First-principles data

r²SCAN+U, with a core hole and no reference gives Mn7FeO16(NO2) in P1 (element: O) a mean O 1s BE from core-hole r2SCAN+U calculations of 529.03 eV.